DFT results

Q: What does optPBE-vdW give for tetragonal MnIn₂ (P4/mmm) (remark: without LO-TO splitting)?
A: The highest phonon wavenumber at q = 0 (without LO–TO splitting) is 226 1/cm.

Q: What does r2SCAN+D3(BJ) give for trigonal Hf₂TaS₅Te (P3m1)?
A: The DOS near EF (about ±0.2 eV) is 0.346 states/eV per atom.

Task: estimate the PBEsol result for Mg4Rh2PtAu (R-3m) (+0.5% biaxial strain in the (0001) plane).
Answer: average volume per atom 15 Å^3/atom

Task: estimate the SG4 result for tetragonal SrAuNiBiSb (P4/nmm).
Answer: reflectivity R(λ = 589 nm) 45.69 %, extinction coefficient at 589 nm 2.489, refractive index at 193 nm 1.204 and extinction coefficient at 193 nm 1.919

Q: What does r2SCAN+D3(BJ) give for orthorhombic C₄H₆I₂N₂Zn (Cmcm) (at 2 GPa) (remark: doubtful)?
A: The mh* (harmonic average over directions) is 0.871 mₑ.

Task: estimate the WC result for tetragonal Sr₂AlTaO₆ (P4/mmm) (P4/mmm order with 33% unlike pairs) (remark: doubtful: it includes the strain energy of another functional's geometry).
Answer: total-energy difference E − E(ordered Fm-3m) 54.24 meV per atom

Q: What does PBEsol+SOC give for trigonal W₂Ru₇Pt (P3m1)?
A: The DOS near EF (about ±0.2 eV) is 0.863 states/eV per atom.

Q: What does CHGNet 0.3.0+D3(BJ) (machine-learned potential) give for monoclinic K₂PdHg₂Cl₈ (C2/m) (+3% biaxial strain in the (100) plane, other dimensions held) (remark: doubtful: it relaxed to a cell whose proportions differ from the given one's by over 8%)?
A: The E_strain is 3.282 meV per atom and the ⟨σ∥⟩ (tension positive) is 0.597 GPa.

Q: What does LDA give for C4H12Br6O4Ta2 (P-1) (remark: doubtful)?
A: The mh* (harmonic average over directions) is 5.927 mₑ.

Task: estimate the PET-OMat-S (machine-learned potential) result for orthorhombic ZnNi₅ (Cmmm) (+3% uniaxial strain along [100], other dimensions held).
Answer: E_strain 7.295 meV per atom and uniaxial stress (+ tensile, − compressive) 6.831 GPa

Task: estimate the PBEsol result for orthorhombic Cu₂CdHfSe₄ (Aem2).
Answer: total-energy difference E − E(ordered I-42m) 67.24 meV per atom

Task: estimate the PBEsol result for tetragonal Mn₂B (I4/mcm) (-1.5% uniaxial strain along [100]).
Answer: DOS near EF (about ±0.2 eV) 0.806 states/eV per atom, E_strain 2.805 meV per atom and uniaxial stress (+ tensile, − compressive) -6.686 GPa

Task: estimate the HSE06 result for monoclinic In₂Al₆As₆BiSb (Cm) (+1.5% shear strain between [100] and [010]).
Answer: theoretical minimum vertical band gap 0.755 eV, E_strain 0.543 meV per atom and shear stress 0.445 GPa

Q: What does r2SCAN+D3(BJ) give for rhombohedral Sb₃Te₄ (R-3m) (at 4.5 GPa)?
A: The cell length a is 4.343 Å, the c lattice constant is 37.57 Å, the volumetric mass density is 7.107 g/cm³, the average nearest-neighbor distance ⟨dNN⟩ is 3.003 Å, the d_min(Te–first shell) is 2.975 Å and the d_max from Te to its first coordination shell is 3.112 Å.

Q: What does PBEsol give for Fe2CoPdNi4 (P4/mmm) (on the lattice of Fe2PtPdNi4)?
A: The average nearest-neighbor distance ⟨dNN⟩ is 2.521 Å and the Co-site bond length averaged over the 12 nearest neighbours is 2.526 Å.

Task: estimate the SevenNet-l3i5 (machine-learned potential) result for tetragonal LaFe₂CoC (P4/mmm) (remark: without LO-TO splitting).
Answer: highest phonon wavenumber at q = 0 (without LO–TO splitting) 579 1/cm